formula	symmetry	case	method	calculated VBM–CBM gap [eV]
IrBO3	R-3c	-	HSE06	3.57
C1 S14	R3̄m	pressure: 6 GPa	r2SCAN0	4.01